DFT results

VNb [Fd-3m] (on the lattice of TaNb) was studied in DFT (PBEsol) (remark: doubtful), where its largest on-site spin moment equals 0.229 Bohr magnetons. Within ωB97X, Cs2La2ZnCdSe6 [Amm2] (on the lattice of Cs2La2ZnCdTe6) is found to have a calculated lowest direct bandgap of 7.202 eV. Cd5HgS4Se2 [P3m1] was studied in DFT (PBEsol), where its Debye temperature (elastic) equals 192.8 K. Within HSE06 hybrid DFT, Mg2Ta2O7 [C2/m] is found to have an electron effective mass of 1.83 m_e.